optB88-vdW//rev-vdW-DF2 run on reaction Si2H6* → 2 SiH3* on Co/Si-terminated CoSi(100) precovered with 1.3 iPr-amd per nm², 1.56 nm² cell, iPr-amd: N,N'-diisopropylacetamidinate (remark: the same calculation in rev-vdW-DF2 missed its lab check on clean surfaces' barriers; the barrier may be too high, as the path starts above the reactants' lowest state) finished: reverse barrier referenced to the products adsorbed separately = 1.62 eV, TS energy vs. gas-phase reactant = -0.93 eV
RPBE//rev-vdW-DF2 run on reaction MoF* → Mo* + F* on Si-terminated Mo3Si(110) precovered with 14.8 Si per nm², 1.35 nm² cell (remark: the surface itself rearranges; the layer rearranges into a higher form than its reference, and a lower one may exist; an adsorbed state may be short-lived; the layer has a lower arrangement that the search missed; the barrier may be too high, as the path starts above the reactants' lowest state; the saddle has no imaginary mode on a rigid slab; a lower path, on which other bonds change too, may exist) finished: reverse barrier referenced to the products adsorbed separately = 0.85 eV
optB88-vdW//rev-vdW-DF2 run on the reaction Si3H8* → SiH3SiH2* + SiH3* on Ni-terminated δ-Ni2Si(100) (axes b < a < c) precovered with 2.9 CH2CHCH2 per nm², 1.05 nm² cell (remark: the same calculation in rev-vdW-DF2 missed its lab check on clean surfaces' barriers; the layer rearranges into a higher form than its reference, and a lower one may exist; an adsorbate has partly split) finished: reverse barrier referenced to the products adsorbed separately = 1.38 eV
RPBE//rev-vdW-DF2 run on conversion of adsorbed N2O to adsorbed N2 plus adsorbed oxygen on Ir(111) covered beforehand by 1.9 hfac per nm², 1.61 nm² cell, hfac: hexafluoroacetylacetonate (remark: the top lies below the separated reactants or products) finished: reverse barrier referenced to the products adsorbed separately = 2.14 eV, TS energy vs. gas-phase reactant = 0.62 eV
optB88-vdW//rev-vdW-DF2 run on reaction HI* → H* + I* on Ru(0001) precovered with 0.6 cymene per nm², 1.59 nm² cell, cymene: p-cymene (remark: the same calculation in rev-vdW-DF2 missed its lab check on clean surfaces' barriers; the path may rise further; only an estimate, as no saddle converged) finished: reverse barrier referenced to the products adsorbed separately = 2.32 eV
RPBE//rev-vdW-DF2 run on SiH2Cl2* → SiH2Cl* + Cl* step on TaSi2(10-12) with Si termination and 9.2 Cl per nm² preadsorbed, 1.53 nm² cell (remark: the surface itself rearranges; the layer rearranges into a higher form than its reference, and a lower one may exist; an adsorbed state may be short-lived; the layer has a lower arrangement that the search missed; counts from the reactant's rearranged layer; the top may be too high, as its layer is in a higher form than the reactant's; may include a further rebuilding of the surface; the layer is metastable; only an estimate, as no saddle converged) finished: reverse barrier referenced to the products adsorbed separately = 1.44 eV
RPBE//rev-vdW-DF2 run on dissociation of adsorbed SiH2I2 into SiHI2* and H* on the Ru/Si-terminated (110) surface of CsCl-type RuSi at a Cl precoverage of 7.2 nm⁻², 0.97 nm² cell (remark: the layer rearranges into a higher form than its reference, and a lower one may exist; the surface itself rearranges) finished: reverse barrier referenced to the products adsorbed separately = 0.90 eV
RPBE//rev-vdW-DF2 run on reaction SiH4* → SiH3* + H* on Si-terminated PtSi(011) (axes b < a < c) precovered with 6.3 Cl per nm², 1.58 nm² cell (remark: the surface itself rearranges) finished: reverse barrier referenced to the products adsorbed separately = 0.51 eV, TS energy vs. gas-phase reactant = 1.08 eV
RPBE//rev-vdW-DF2 run on CH3CH2OH(ad) → CH3CH2O(ad) + H(ad) on Cp/Mo(110) (Cp precoverage 2.3 × 10¹⁴ cm⁻²), 1.75 nm² cell finished: reverse barrier referenced to the products adsorbed separately = 1.69 eV
optB88-vdW//rev-vdW-DF2 run on splitting of CCHCH2CCCHCHC* into CCH2CHC* and CCHCHC* on the (211) face of rhodium with preadsorbed oxygen at 5.6 × 10¹⁴ cm⁻², 1.07 nm² cell (remark: the same calculation in rev-vdW-DF2 missed its lab check on clean surfaces' barriers; the layer rearranges into a higher form than its reference, and a lower one may exist; the barrier may be too high, as the path starts above the reactants' lowest state; the saddle has no imaginary mode on a rigid slab; the surface itself rearranges; the search may have missed a lower arrangement of the layer) finished: reverse barrier referenced to the products adsorbed separately = 1.42 eV
r2SCAN+rVV10//rev-vdW-DF2 run on the reaction HI* → H* + I* on Si-terminated tetragonal WSi2(112) precovered with 14.5 O per nm², 1.24 nm² cell (remark: the same calculation in rev-vdW-DF2 missed its lab check on clean surfaces' barriers; the surface itself rearranges; the layer rearranges into a lower form than its reference; the layer has a lower arrangement that the search missed; the barrier may be too high, as the path starts above the reactants' lowest state; the layer rearranges into a higher form than its reference, and a lower one may exist; may include a further rebuilding of the surface) finished: reverse barrier referenced to the products adsorbed separately = 3.06 eV
rev-vdW-DF2 run on the reaction SiH3CH3* → CH3* + SiH3* on Si-terminated NbSi2(10-12) precovered with 13.7 Si per nm², 1.53 nm² cell (remark: this method missed its lab check on clean surfaces' barriers; the surface itself rearranges; the layer rearranges into a higher form than its reference, and a lower one may exist; the layer has a lower arrangement that the search missed) finished: reverse barrier referenced to the products adsorbed separately = 2.50 eV